Compound & Space group & observed & Functional & E$_f$ [eV per atom] \\
\hline
ScAu$_2$Ga & P6$_3$/mmc & - & r2SCAN & -0.66 \\
MnAl$_3$As$_4$ & P$\bar{4}$3m & - & r2SCAN & -0.47 \\
Li$_{11}$Mg$_2$Ga$_5$Al$_6$O$_{24}$ & C2/m & - & r2SCAN0 & -2.68 \\
Zn$_2$SnSiAs$_4$ & I$\bar{4}$ & - & r2SCAN+rVV10 & -0.25 \\
Y$_2$NH$_3$ & I$\bar{4}$2d & - & r2SCAN & -1.07 \\
silicon ditelluride & P2$_1$/c & - & HSE06+D3 & -0.05 \\
β-lead monoxide & Pbcm & formation enthalpy -52.07 kcal/mol (yellow, I) & vdW-DF3-opt2 & -1.21 \\
BaYSn$_2$Se & P4/nmm & - & r2SCAN+rVV10 & -1.18 \\
TaRe$_3$N$_6$ & P6$_3$/mcm & - & r2SCAN & -0.30 \\
Mg4Zn3O7 & P63 & - & r2SCAN & -2.34 \\
BaTi$_6$O$_{12}$ & I4/m & - & r2SCAN+U & -3.32 \\
GdSn$_2$TaV$_8$O$_{28}$ & P$\bar{1}$ & - & r2SCAN & -2.56 \\
BaLa$_5$AlSnO$_2$ & P4/mmm & - & PBEsol & -1.43 \\
MnPt$_{12}$Sn$_3$ & P4/mmm & - & r2SCAN & -0.42 \\
Fe$_3$V$_2$O$_8$(AsO$_4$) & Cmcm & - & r2SCAN+U & -1.89 \\
BaLaAlTiO$_6$ & F$\bar{4}$3m & - & HSE06 & -3.28 \\
Bi2O3 & Pbcn & Bi2O3 (P21/c): formation enthalpy -138 kcal/mol, or -1.2 eV/atom (298 K) & r2SCAN & -1.28 \\
Ta$_{13}$Fe$_2$ & Pnnm & - & r2SCAN & 0.01 \\
Ti2Au & I4/mmm & - & r2SCAN & -0.37 \\
NiPt$_2$Cu & P4/mmm & - & r2SCAN & -0.13 \\
Tm$_3$Ni$_6$Al$_2$ & Im$\bar{3}$m & - & r2SCAN & -0.59 \\
Sr$_3$Pd$_4$H$_{12}$ & Im$\bar{3}$m & - & r2SCAN & -0.46 \\
Li$_2$MgHf$_2$N$_4$ & R$\bar{3}$m & - & r2SCAN & -1.49 \\
GaTi$_{36}$O$_{18}$ & P3m1 & - & r2SCAN & -1.93 \\
K$_2$ZnGeO$_4$ & Pca2$_1$ & - & r2SCAN & -1.88 \\
Ta7B2C6 & P63/mmc & - & r2SCAN & -0.69 \\
Cr$_6$C$_5$ & C2/m & - & r2SCAN & 0.03 \\
NiGaS2Cl & Cc & - & r2SCAN+rVV10 & -0.86 \\
Nb$_4$Sb$_3$Se$_4$S$_4$ & P$\bar{1}$ & - & r2SCAN+rVV10 & -0.87 \\
Ga3MoTe5 & P312 & - & r2SCAN+rVV10 & -0.37 \\
zinc-blende SnSi & - & - & r2SCAN+rVV10 & 0.15 \\
Au$_2$TlSn$_2$ & I4/mmm & - & r2SCAN+rVV10 & -0.02 \\